Computed values

| compound | space group | system | method | strain along the (001) plane normal [%] |
|---|---|---|---|---|
| tetragonal ordered Hf1.5Ti0.5Rh | P4mm, #99 | biaxial ε∥ = -1.5%, (001) plane | DFT (r2SCAN) | 1.911 |